Calculated properties

W2Cu5Pt7Au2 (I-42m) / MS1 / density of electronic states g(E) within roughly 0.4 eV on either side of the Fermi level: 0.627 states/eV per atom
NaPdAu3C6N6 (P312) / OFR2 (remark: doubtful: the average over energy may be far from the value at the Fermi level itself, and can even change the other way) / density of electronic states g(E) within roughly 0.4 eV on either side of the Fermi level: 0.328 states/eV per atom
HfMo₂SnS₈ (P2/m), at p = 4 GPa / r²SCAN-L / density of electronic states g(E) within roughly 0.4 eV on either side of the Fermi level: 0.321 states/eV per atom
YPtSiGe (C2/m) / DFT (PBEsol) / density of electronic states g(E) within roughly 0.4 eV on either side of the Fermi level: 0.322 states/eV per atom